When tetragonal Co₆NbW (P4/mmm, #123) (under biaxial strain of +1.2% in the (001) plane) is calculated with PBEsol, the cell volume per atom is 11.5 Å³ per atom.